Calculated properties

## GaAl$_3$P$_4$ [P-43m, no. 215], Hf-on-Al substitution (HfAl), alloy with an ordered atomic arrangement
HSE06 results
d$_{min}$(Hf–P), q = +1: 2.51 Å
off-center distance of the Hf dopant, charge state +1: 0.01 Å
d$_{min}$(Hf–P), q = 0: 2.52 Å
off-center distance of the Hf dopant, charge state 0: 0.01 Å